Computed values

PBEsol+DMFT predicts that SnV2 [I4/mmm] (-1% isotropic strain within the (100) plane) has a largest screened d-shell local moment in the paramagnetic phase of 0.252 μB, a maximum short-time (τ = 0) d-shell moment of 1.923 μB and a quasiparticle mass renormalisation of 1.354. PBEsol+DMFT gives CrB-type VB [Cmcm] a largest screened d-shell local moment in the paramagnetic phase of 0.055 μB, a maximum short-time (τ = 0) d-shell moment of 1.764 μB and a quasiparticle mass renormalisation of 1.176. PBEsol+DMFT predicts that C2Ti2W [R3m] has a largest screened d-shell local moment in the paramagnetic phase of 0.054 μB, a maximum short-time (τ = 0) d-shell moment of 1.519 μB and a quasiparticle mass renormalisation of 1.037. PBEsol+DMFT predicts that TiNbSe4 [P-3m1] has a largest screened d-shell local moment in the paramagnetic phase of 0.178 μB, a maximum short-time (τ = 0) d-shell moment of 1.708 μB and a quasiparticle mass renormalisation of 1.130. PBEsol+DMFT gives AlNi5 [Cmmm] (uniaxially strained by -3% along [001]) a largest screened d-shell local moment in the paramagnetic phase of 0.200 μB, a maximum short-time (τ = 0) d-shell moment of 1.024 μB and a quasiparticle mass renormalisation of 1.813. PBEsol+DMFT gives Co3RuY2 [R-3m] a largest screened d-shell local moment in the paramagnetic phase of 0.485 μB, a maximum short-time (τ = 0) d-shell moment of 1.551 μB and a quasiparticle mass renormalisation of 1.685. PBEsol+DMFT predicts that ordered Ni2Si0.5Ge0.5 [Imma] has a largest screened d-shell local moment in the paramagnetic phase of 0.016 μB, a maximum short-time (τ = 0) d-shell moment of 0.985 μB and a quasiparticle mass renormalisation of 1.205. PBEsol+DMFT gives AlCoIrTi [Pmmm] (cell parameters taken from TiCoNiAl) a largest screened d-shell local moment in the paramagnetic phase of 0.407 μB, a maximum short-time (τ = 0) d-shell moment of 1.570 μB and a quasiparticle mass renormalisation of 1.562. PBEsol+DMFT gives MoSi2 [P4/mmm] a largest screened d-shell local moment in the paramagnetic phase of 0.131 μB, a maximum short-time (τ = 0) d-shell moment of 1.698 μB and a quasiparticle mass renormalisation of 1.080. PBEsol+DMFT gives Ge2HgNiY [I-4m2] a largest screened d-shell local moment in the paramagnetic phase of 0.044 μB, a maximum short-time (τ = 0) d-shell moment of 0.945 μB and a quasiparticle mass renormalisation of 1.152. PBEsol+DMFT gives Co3NiSi8 [Pm-3m] (+1.5% biaxial strain in the (110) plane) a largest screened d-shell local moment in the paramagnetic phase of 0.062 μB, a maximum short-time (τ = 0) d-shell moment of 1.282 μB and a quasiparticle mass renormalisation of 1.089. PBEsol+DMFT gives Ti2PtAl3 [P3m1] a largest screened d-shell local moment in the paramagnetic phase of 0.160 μB, a maximum short-time (τ = 0) d-shell moment of 1.661 μB and a quasiparticle mass renormalisation of 1.140. PBEsol+DMFT gives FeSi2 [Fm-3m] (+1.2% biaxial strain in the (001) plane) a largest screened d-shell local moment in the paramagnetic phase of 0.299 μB, a maximum short-time (τ = 0) d-shell moment of 1.606 μB and a quasiparticle mass renormalisation of 1.349. PBEsol+DMFT predicts that RuCoNiAl3 [P4mm] has a largest screened d-shell local moment in the paramagnetic phase of 0.158 μB, a maximum short-time (τ = 0) d-shell moment of 1.351 μB and a quasiparticle mass renormalisation of 1.240. PBEsol+DMFT predicts that LiNbOsSn [F-43m] has a largest screened d-shell local moment in the paramagnetic phase of 0.078 μB and a maximum short-time (τ = 0) d-shell moment of 1.693 μB. PBEsol+DMFT predicts that Pt3Ni2In [P4/mmm] (on the lattice of Pt3Ni2Au) has a largest screened d-shell local moment in the paramagnetic phase of 0.384 μB, a maximum short-time (τ = 0) d-shell moment of 1.061 μB and a quasiparticle mass renormalisation of 1.803. PBEsol+DMFT gives Se6SnTiZr [P3m1] a largest screened d-shell local moment in the paramagnetic phase of 0.048 μB and a maximum short-time (τ = 0) d-shell moment of 1.439 μB. PBEsol+DMFT gives InMgN2Ti4 [P-6m2] a largest screened d-shell local moment in the paramagnetic phase of 0.143 μB, a maximum short-time (τ = 0) d-shell moment of 1.587 μB and a quasiparticle mass renormalisation of 1.213. PBEsol+DMFT gives ordered Hf0.2Ti0.8S0.6Se1.4 [P3m1] (cell parameters taken from HfSn4S3Se7) a largest screened d-shell local moment in the paramagnetic phase of 0.047 μB and a maximum short-time (τ = 0) d-shell moment of 1.434 μB. PBEsol+DMFT gives GeTiV [P4/nmm] a largest screened d-shell local moment in the paramagnetic phase of 0.153 μB, a maximum short-time (τ = 0) d-shell moment of 1.848 μB and a quasiparticle mass renormalisation of 1.236. PBEsol+DMFT predicts that Ti2W3 [R-3m] has a largest screened d-shell local moment in the paramagnetic phase of 0.183 μB, a maximum short-time (τ = 0) d-shell moment of 1.611 μB and a quasiparticle mass renormalisation of 1.115. PBEsol+DMFT predicts that full-Heusler AlCo2Fe (uniaxially strained by +1.5% along [111]) has a largest screened d-shell local moment in the paramagnetic phase of 2.572 μB and a maximum short-time (τ = 0) d-shell moment of 2.782 μB. PBEsol+DMFT predicts that A15 Fe has a largest screened d-shell local moment in the paramagnetic phase of 1.861 μB, a maximum short-time (τ = 0) d-shell moment of 2.412 μB and a quasiparticle mass renormalisation of 4.580. PBEsol+DMFT gives AuPdPtTa [I-4m2] a largest screened d-shell local moment in the paramagnetic phase of 0.017 μB, a maximum short-time (τ = 0) d-shell moment of 0.772 μB and a quasiparticle mass renormalisation of 1.004. PBEsol+DMFT predicts that As2BaCrCu [I-4m2] has a largest screened d-shell local moment in the paramagnetic phase of 3.170 μB and a maximum short-time (τ = 0) d-shell moment of 3.522 μB. PBEsol+DMFT predicts that Ni2B [I4/mcm] (at 8 GPa) has a largest screened d-shell local moment in the paramagnetic phase of 0.076 μB, a maximum short-time (τ = 0) d-shell moment of 1.036 μB and a quasiparticle mass renormalisation of 1.342. PBEsol+DMFT gives D019 Fe3Sn a largest screened d-shell local moment in the paramagnetic phase of 1.880 μB, a maximum short-time (τ = 0) d-shell moment of 2.380 μB and a quasiparticle mass renormalisation of 5.059. PBEsol+DMFT predicts that NTi2 [P-3m1] has a largest screened d-shell local moment in the paramagnetic phase of 0.147 μB, a maximum short-time (τ = 0) d-shell moment of 1.539 μB and a quasiparticle mass renormalisation of 1.185. PBEsol+DMFT gives CuPd2V [F222] a largest screened d-shell local moment in the paramagnetic phase of 1.613 μB, a maximum short-time (τ = 0) d-shell moment of 2.443 μB and a quasiparticle mass renormalisation of 2.586. PBEsol+DMFT gives SiTiZr [I4/mmm] a largest screened d-shell local moment in the paramagnetic phase of 0.308 μB, a maximum short-time (τ = 0) d-shell moment of 1.660 μB and a quasiparticle mass renormalisation of 1.232. PBEsol+DMFT gives As2NbP4Ta5 [P1] a largest screened d-shell local moment in the paramagnetic phase of 0.015 μB, a maximum short-time (τ = 0) d-shell moment of 1.717 μB and a quasiparticle mass renormalisation of 1.016. PBEsol+DMFT gives CFe2Si2Y2 [C2/m] (at a pressure of 1.5 GPa) a largest screened d-shell local moment in the paramagnetic phase of 0.146 μB, a maximum short-time (τ = 0) d-shell moment of 1.697 μB and a quasiparticle mass renormalisation of 1.176.